PET-OMAD-S (machine-learned potential) gives Ir1 Ti5 (space group C2/m) a mean atomic volume of 15.7 Å³ per atom. DFT-PBEsol predicts that Ga6PAs5 (space group C2) (+2% uniaxial strain along [100]) has a directional harmonic mean hole mass ⟨1/m_h*⟩⁻¹ of 0.082 m₀, an elastic strain energy of 2.760 meV per atom and a uniaxial normal stress (compression negative) of 1.997 GPa. DFT (r2SCAN) predicts that Au1 Cu3 Pd1 (space group C2/c) (under +1.5% shear between [010] and [100]) has a mean density of states in a window of roughly ±0.2 eV centred on E_F of 0.289 states/eV per atom, an elastic strain energy of 0.635 meV per atom and a stress in shear of 1.014 GPa. DFT (r2SCAN) gives Al4 N1 P2 Sb1 (space group Amm2) (Pm site ordering, fraction of unlike pairs = 62%) a ρ of 3.264 g/cm³ and an average distance from each atom to its closest neighbor of 2.177 Å. LAK predicts that Cs1 Mn1 O4 Rb2 (space group I-42m) (P = 0.5 GPa) has a maximum site-projected spin moment of 1.755 μB. DFT-PBEsol gives Fe4NiGa2 (space group R-3m) (+1.5% biaxial strain in the (0001) plane, other dimensions held) a magnetic moment per atom of 1.21 μ_B/atom. hybrid DFT (HSE06) gives Al1 As1 In2 N2 (space group P3m1) ((0001) in-plane biaxial strain of -1%) a calculated energy band gap of 0.00 eV. PET-OMAD-S (machine-learned potential) gives Lu1 Ni3 Si2 (space group P6/mmm) ((0001) in-plane biaxial strain of +0.5%) an elastic strain energy of 0.501 meV per atom and a mean in-plane normal stress in the tension-positive convention of 1.195 GPa. hybrid DFT (HSE06) predicts that F6 Li1 Rb2 Rh1 (space group Fm-3m) has a calculated E_g^dir of 4.434 eV. MN15-L gives Ag1 Cs1 F6 Ge1 (space group P312) an effective mass of electrons of 0.69 m₀. optB88-vdW gives Co1 Fe3 Ni12 (space group P4/mmm) a mean density of states in a window of roughly ±0.4 eV centred on E_F of 1.074 states/eV per atom, a spin polarization near the Fermi level of -65.44 % and a maximum site-projected spin moment of 2.812 μB. DFT (r2SCAN) predicts that MnAl12 (space group Im-3) (+1.5% biaxial strain in the (001) plane) has a ρ of 3.031 g/cm³, an average distance from each atom to its closest neighbor of 2.655 Å, a minimum first-shell coordination distance d_min of Mn of 2.641 Å, a longest Mn bond length in the first coordination shell of 2.665 Å and a strain perpendicular to the (001) plane of -0.843 %. SevenNet-l3i5 (machine-learned potential) gives Ni4 S4 Ti1 (space group I-42m) a frequency of the lowest Γ-point optical mode (negative values denote imaginary frequencies) of 52.65 cm-1. PET-OMat-S (machine-learned potential) predicts that Cr1 Mn8 Ti6 V1 (space group I4/mmm) has a single-crystal elastic constant C44 of 51.05 GPa, a Poisson's ratio ν_H in the Hill approximation of 0.309, a polycrystalline longitudinal sound velocity of 6.105 km s⁻¹, a speed of sound (shear waves, polycrystal) of 3.207 km s⁻¹ and a θ_D from elastic constants of 456.2 K. rev-vdW-DF2 gives S1 Se1 Si1 (space group Pm) a ΔE vs. Pmm2 order of -3.777 meV per atom. SCAN predicts that ordered Cd0.5Zn0.5Pd (space group Fm-3m) has a mean atomic volume of 15.4 Å³ per atom.